Calculated properties

1. tetragonal RbLiZnPo2 (space group I-4m2): r2SCAN+rVV10 n-type DOS effective mass 0.12 m_e, effective conduction band density of states (300 K) 9.8e+17 cm⁻³, energy separation to the next conduction band 1.58 eV, effective mass (holes) 0.76 m_e, valence band DOS mass 4.9 m_e, effective valence band density of states (300 K) 2.7e+20 cm⁻³
2. cubic CrSbSe (space group P213): r²SCAN n-type DOS effective mass 2.5 m_e, effective conduction band density of states (300 K) 1e+20 cm⁻³, separation between the lowest conduction band and the next one of the same spin 0.00 eV, energy of the opposite-spin conduction band minimum above the CBM 0.57 eV, effective mass (holes) 0.67 m_e, valence band DOS mass 2.3 m_e